Computed values

## H_i in a melt-quenched a-InGaZnO<sub>4</sub> model, dT/dt = -3 K/ps during the quench, number of atoms: 168, sample index: 5
HSE results
remark: a learned potential made the glass; not checked against measurements; the RPA puts such levels lower in energy
transition level below conduction band (+1/-1, between each charge's most stable site, counting only the hydride at -1): -0.75 eV
transition level below conduction band (+1/-1, between each charge's most stable site): -0.65 eV